HSE06+D3(BJ) gives a phosphorus dopant on a sulfur site (site 2 of 3) in ordered GeS1.5Se0.5 in No. 8 (with 8.33% phosphorus) a calculated largest gap near EF of 1.796 eV, a calculated HOMO-LUMO gap of 1.796 eV, a total spin moment ms of the cell of 1 μB and a largest local magnetic moment (spin contribution) of 0.367 μB.

r2SCAN-L gives a tantalum dopant on a copper site in La2Cu2O5 in No. 55 (substitution level 1/8) (remark: doubtful: the average over energy may be far from the value at the Fermi level itself, and can even change the other way) a density of states within about 0.4 eV of the Fermi energy of 0.200 states/eV per atom.

r2SCAN+D3(BJ) predicts that As substituting for S (site 2 of 6) in W2S3Te in P3m1 (1 in 18) has a lattice constant a of 3.265 angstrom, a c-axis lattice parameter of 25.37 angstrom, a ⟨dNN⟩ (dopant site, 3-fold coordination) of 2.539 angstrom and a ΔV_atom/V_atom of -0.253 %.

PBEsol predicts that the (100) facet of LaInO in No. 129 (slab thickness = 10.1 Å) has a density of states within about 0.2 eV of the Fermi energy of 0.250 states/eV per atom.